Simulation summary

Aurivillius-phase strontium bismuth tantalum oxide (Cmc2_1, orthorhombic), sodium-for-strontium substitution by r2SCAN meta-GGA => Q_Bader(Na), q = +1 0.90 e, Q_Bader(Na), q = -1 0.90 e
InAl3P4 (P-43m, cubic), sodium-for-aluminum substitution, alloy with an ordered atomic arrangement by r2SCAN meta-GGA => Q_Bader(Na), q = +1 0.80 e, Q_Bader(Na), q = 0 0.79 e, Q_Bader(Na), q = -2 0.79 e
GaAlSb2 (P-4m2, tetragonal), sodium interstitial defect, alloy with an ordered atomic arrangement by r²SCAN+rVV10 => Q_Bader(Na), q = +1 0.80 e